Computed values

monoclinic Bi3AsSe3 (P21/m), (0 1 0) surface plane, 8.4 Å thick layer by HSE12s → calculated band gap 0.91 eV